compound & symmetry & case & theory & density of states within about 0.2 eV of the Fermi level [states/eV per atom] \\
\hline
rhombohedral GST-124(10$\bar{1}$1) slab & R$\bar{3}$m, #166 & 7.3 Å film & GGA-PBEsol & 0.486 \\